Q: What does rev-vdW-DF2 give for solid FePb2(hfac)6 (molecular crystal, space group P-1, 1 formula unit per primitive cell, an ordered model of a disordered crystal)?
A: The mean Pb-O bond length is 2.481 Å, the mean Fe-O bond length is 2.055 Å, the min. intermol. F-C dist. is 3.05 Å, the min. intermol. F-H dist. is 2.49 Å, the closest intermolecular F···F contact is 2.83 Å and the min. intermol. Pb-O dist. is 2.72 Å.